Calculated properties

According to r2SCAN+rVV10, 1T-TaSe₂ (+2% axial strain along [11̄00] at fixed cross-section) has a density of states N(E) averaged over approximately E_F ± 0.2 eV of 0.549 states/eV per atom, an average Fermi velocity of 5.014 10⁵ m/s, a strain energy E_s of 3.955 meV atom⁻¹ and an axial stress under uniaxial loading (tensile positive) of 2.656 GPa.
According to r²SCAN, IrCo₂V₃ in C2/m has a density of states N(E) averaged over approximately E_F ± 0.2 eV of 1.079 states/eV per atom.
According to HSE03, Zn₅Ge in C2/m has a density of states N(E) averaged over approximately E_F ± 0.2 eV of 0.263 states/eV per atom.
According to PBEsol, Ni₅Ta in Cmmm ((001) biaxial strain, ε = -0.75%) has a density of states N(E) averaged over approximately E_F ± 0.2 eV of 0.798 states/eV per atom, a strain energy E_s of 1.318 meV atom⁻¹ and a direction-averaged in-plane stress σ_ip (positive for tension) of -2.397 GPa.